Crystal  Method  Electron barrier from the first layer into the second [eV]  Hole barrier from the first layer into the second [eV]  Calculated first layer's gap [eV]  Calculated second layer's gap [eV]
InAs/In₀.₅Al₀.₅As₀.₈₇₅Sb₀.₁₂₅, coherently strained to (001)-oriented In₀.₇₅Al₀.₂₅As  HSE06+SOC  0.641  0.151  0.316  1.11